## intermetallic HfPd4Al3 in No. 166
GGA-PBEsol results
remark: doubtful: two programs disagree under PBEsol
refractive index at 193 nm: 1.802

## antiperovskite Sr3GeO in No. 62, at a pressure of 6 GPa
r²SCAN results
refractive index at 193 nm: 1.285
extinction coefficient at 193 nm: 1.381